Rb$_{2}$HgCl$_{2}$F$_{2}$ [I4/mmm] by r²SCAN+rVV10 => mean electron mass 0.57 m_e
AgAuF$_{6}$ [R$\bar{3}$] by DFT-r2SCAN => mean electron mass 1.30 m_e
Ca$_{2}$YZn$_{2}$ [P4/mbm] by DFT-r2SCAN => interband ε2 (0.5 eV) 63, interband ε2 (0.75 eV) 44, interband ε2 (1 eV) 36, interband ε2 (1.25 eV) 28, interband ε2 (1.5 eV) 25, interband ε2 (2 eV) 14
Gd2GeO4(CO3) [P-1] by r²SCAN shifted to the HSE06 gap => refractive index at long wavelengths 1.82, electronic permittivity 3.29, refractive index at 589 nm 1.84, birefringence at long wavelengths 0.074, birefringence at 589 nm 0.077, Abbe number 59
Rh$_{3}$Sb [P6$_{3}$/mmc] by DFT-r2SCAN => absorption of a small sphere in water (400 to 700 nm) 12 μm²/μm³, absorption of a small sphere in water (700 to 1350 nm) 3.2 μm²/μm³
Au$_{2}$Sb [C2/m] by DFT-r2SCAN => states at the Fermi level 0.36 per eV per atom
BaPb2Ti2O7 [R32] by DFT-r2SCAN => electron density of states mass 5.2 m_e, effective density of conduction states at 300 K 3e+20 per cm³, distance to the next conduction band 0.20 eV, hole mass 1.7 m_e, hole density of states mass 1.5 m_e, effective density of valence states at 300 K 4.8e+19 per cm³
orthorhombic SnHfTe₄ [Cmc2₁, No. 36] by r²SCAN+rVV10 => elastic constant (C44) 13.3 GPa, elastic constant (C55) 20.2 GPa, elastic constant (C66) 15.5 GPa